Calculated properties

| crystal | symmetry | system | functional | approximate Co share of the projected DOS at the Fermi level [%] | approximate Si share of the projected DOS at the Fermi level [%] |
|---|---|---|---|---|---|
| cobalt disilicide | Fm-3m | atomic site-swapping disorder, long-range order parameter S = 0.89 (S = 1 fully ordered, S = 0 fully random), ferromagnetic starting moments | GGA-PBEsol | 80 | 20 |